First-principles data

TiAgAl2 in I-4m2, (100) surface, 5.8 Å film by HSE06 (remark: doubtful: it includes the strain energy of another functional's geometry) → γ_surf 1.7 J/m2
Hf5N5Ti in C2/m, (1 0 0) slab, 14.1 Å thick layer by HSEsol (remark: doubtful: it includes the strain energy of another functional's geometry) → γ_surf 3.2 J/m2
TiV2Ir in F-43m, (110) surface, 8.5 Å film by HSE06 (remark: doubtful: it includes the strain energy of another functional's geometry) → γ_surf 2.8 J/m2
BaIr2 in P4332, (0 0 1) slab, 10.0 Å thick layer by SevenNet-l3i5 (machine-learned potential) → γ_surf 1.3 J/m2
CuNi4 in I4/m, (1 1 0) slab, 11.7 Å thick layer by PBEsol → γ_surf 2.9 J/m2
SSc2Si in R-3m, (11-20) slab, 9.2 Å thick layer by LDA (remark: doubtful: it includes the strain energy of another functional's geometry) → γ_surf 1.6 J/m2
GeSc4Te4 in C2/m, (1 1 0) slab, 15.1 Å thick layer by PET-MAD-S 1.6 (machine-learned potential) → γ_surf 1.0 J/m2
Cd4ZnS4Te in R3m, (11-20) surface, 4.1 Å film by HSE06 → γ_surf 0.2 J/m2